Mo (Im$\bar{3}$m, No. 229), H_i–P_Mo defect pair, supercell of 108 sites, d$_{pair}$ = 2.08 Å, no host neighbors in common, CN(H–Mo) = 3
functional: PBEsol on rescaled r2SCAN geometries
remark: not checked against measurements
binding energy E$_b$ (positive values indicate an attractive interaction): -0.086 eV

Cu (Fm$\bar{3}$m, No. 225), Al-W complex formed by replacing two Cu atoms with one Al and one W, 108-site supercell, pair separation 3.55 Å, lattice-site separation 3.57 Å, 4 common host neighbors
functional: PBEsol on rescaled r2SCAN geometries
remark: the same calculation in r2SCAN missed its lab check on indium's pairs in Cu and Ag; may not be converged with the k-mesh
binding energy E$_b$ (positive values indicate an attractive interaction): 0.033 eV

Ru (P6$_3$/mmc, No. 194), C_i–P_Ru defect pair, supercell of 96 sites, d$_{pair}$ = 1.71 Å, no host neighbors in common, CN(C–Ru) = 3
functional: PBEsol on rescaled r2SCAN geometries
remark: not checked against measurements; the interaction reaches far, so further shells and periodic images may matter
binding energy E$_b$ (positive values indicate an attractive interaction): 0.103 eV